HfNb₃Si₃Ge (space group Pm) / DFT-PBE / density of states within about 0.2 eV of the Fermi energy 0.573 states/eV per atom